Simulation summary

the gas-phase reaction PH2(NHMe) → PH + MeNH2 | transition-state theory on r²SCAN-D4//PBE0-D3(BJ) (remark: not checked against measurements; the products need a change of spin) | log10 k_uni (s⁻¹) in the high-pressure limit at 200 °C -11.0 | log10 k_uni (s⁻¹) in the high-pressure limit at 300 °C -6.8 | log10 k_uni (s⁻¹) in the high-pressure limit at 400 °C -3.8
gas-phase reaction Ti(OiPr)4 → Ti(OH)(OiPr)3 + propene | transition-state theory on r²SCAN-D4//PBE0-D3(BJ) (remark: not checked against measurements) | log10 k_uni (s⁻¹) in the high-pressure limit at 200 °C -11.5 | log10 k_uni (s⁻¹) in the high-pressure limit at 300 °C -7.0 | log10 k_uni (s⁻¹) in the high-pressure limit at 400 °C -3.8
gas-phase reaction In(OiPr) → In(OH) + propene | transition-state theory on r²SCAN-D4//PBE0-D3(BJ) (remark: not checked against measurements) | log10 k_uni (s⁻¹) in the high-pressure limit at 200 °C -14.2 | log10 k_uni (s⁻¹) in the high-pressure limit at 300 °C -9.3 | log10 k_uni (s⁻¹) in the high-pressure limit at 400 °C -5.9
gas-phase reaction GeCl3(NiPr2) → GeCl3(NHiPr) + propene | transition-state theory on ωB97M(2)//PBE0-D3(BJ) (remark: not checked against measurements) | log10 k_uni (s⁻¹) in the high-pressure limit at 200 °C -17.4 | log10 k_uni (s⁻¹) in the high-pressure limit at 300 °C -12.0 | log10 k_uni (s⁻¹) in the high-pressure limit at 400 °C -8.1
gas-phase reaction AsH2(NHMe) → AsH3 + HN=CH2 | transition-state theory on ωB97M-V//PBE0-D3(BJ) (remark: not checked against measurements) | log10 k_uni (s⁻¹) in the high-pressure limit at 200 °C -18.2 | log10 k_uni (s⁻¹) in the high-pressure limit at 300 °C -12.7 | log10 k_uni (s⁻¹) in the high-pressure limit at 400 °C -8.9
the gas-phase reaction GeH3(NMe2) → GeH2 + HNMe2 | transition-state theory on r²SCAN-D4//PBE0-D3(BJ) (remark: not checked against measurements) | log10 k_uni (s⁻¹) in the high-pressure limit at 200 °C -8.6 | log10 k_uni (s⁻¹) in the high-pressure limit at 300 °C -4.8 | log10 k_uni (s⁻¹) in the high-pressure limit at 400 °C -2.1
gas-phase reaction AlMe2(nBu) → AlHMe2 + C4H8, C4H8: 1-butene | transition-state theory on PBE0-D3(BJ) (remark: not checked against measurements; the saddle lies below the separated products) | log10 k_uni (s⁻¹) in the high-pressure limit at 200 °C 0.2 | log10 k_uni (s⁻¹) in the high-pressure limit at 300 °C 2.5 | log10 k_uni (s⁻¹) in the high-pressure limit at 400 °C 4.1
gas-phase reaction ZnMe(nBu) → ZnHMe + C4H8, C4H8: 1-butene | transition-state theory on PBE0-D3(BJ) (remark: not checked against measurements) | log10 k_uni (s⁻¹) in the high-pressure limit at 200 °C -7.3 | log10 k_uni (s⁻¹) in the high-pressure limit at 300 °C -3.8 | log10 k_uni (s⁻¹) in the high-pressure limit at 400 °C -1.3
gas-phase reaction ZrCl3(NHiPr) → ZrHCl3 + HN=CMe2 | transition-state theory on ωB97M-V//PBE0-D3(BJ) (remark: not checked against measurements; the saddle lies below the separated products) | log10 k_uni (s⁻¹) in the high-pressure limit at 200 °C -4.2 | log10 k_uni (s⁻¹) in the high-pressure limit at 300 °C -0.4 | log10 k_uni (s⁻¹) in the high-pressure limit at 400 °C 1.7
gas-phase reaction InCl2(NHiPr) → InHCl2 + HN=CMe2 | transition-state theory on PBE0-D3(BJ) (remark: not checked against measurements) | log10 k_uni (s⁻¹) in the high-pressure limit at 200 °C -1.9 | log10 k_uni (s⁻¹) in the high-pressure limit at 300 °C 0.7 | log10 k_uni (s⁻¹) in the high-pressure limit at 400 °C 2.6
gas-phase reaction ZnH(vinyl) → Zn + C2H4 | transition-state theory on ωB97M(2)//PBE0-D3(BJ) (remark: not checked against measurements) | log10 k_uni (s⁻¹) in the high-pressure limit at 200 °C -23.0 | log10 k_uni (s⁻¹) in the high-pressure limit at 300 °C -16.5 | log10 k_uni (s⁻¹) in the high-pressure limit at 400 °C -12.0
gas-phase reaction InMe2(NHEt) → InMe2(NH2) + C2H4 | transition-state theory on CCSD(T)//PBE0-D3(BJ) (remark: not checked against measurements) | log10 k_uni (s⁻¹) in the high-pressure limit at 200 °C -16.3 | log10 k_uni (s⁻¹) in the high-pressure limit at 300 °C -11.2 | log10 k_uni (s⁻¹) in the high-pressure limit at 400 °C -7.5
the gas-phase reaction TaF4(NHMe) → TaHF4 + HN=CH2 | transition-state theory on r²SCAN-D4//PBE0-D3(BJ) (remark: not checked against measurements; the saddle lies below the separated products) | log10 k_uni (s⁻¹) in the high-pressure limit at 200 °C -9.2 | log10 k_uni (s⁻¹) in the high-pressure limit at 300 °C -5.3 | log10 k_uni (s⁻¹) in the high-pressure limit at 400 °C -2.6
the gas-phase reaction AlH2(OtBu) → AlH + tBuOH | transition-state theory on ωB97M-V//PBE0-D3(BJ) (remark: not checked against measurements) | log10 k_uni (s⁻¹) in the high-pressure limit at 200 °C -19.1 | log10 k_uni (s⁻¹) in the high-pressure limit at 300 °C -13.4 | log10 k_uni (s⁻¹) in the high-pressure limit at 400 °C -9.4
gas-phase reaction Mo(NtBu)2(OiPr)2 → Mo(NtBu)2(OH)(OiPr) + propene | transition-state theory on r²SCAN-D4//PBE0-D3(BJ) (remark: not checked against measurements) | log10 k_uni (s⁻¹) in the high-pressure limit at 200 °C -10.5 | log10 k_uni (s⁻¹) in the high-pressure limit at 300 °C -6.2 | log10 k_uni (s⁻¹) in the high-pressure limit at 400 °C -3.2
gas-phase reaction Si(NHEt)(NMe2)3 → Si(NH2)(NMe2)3 + C2H4 | transition-state theory on ωB97M(2)//PBE0-D3(BJ) (remark: not checked against measurements) | log10 k_uni (s⁻¹) in the high-pressure limit at 200 °C -19.1 | log10 k_uni (s⁻¹) in the high-pressure limit at 300 °C -13.4 | log10 k_uni (s⁻¹) in the high-pressure limit at 400 °C -9.4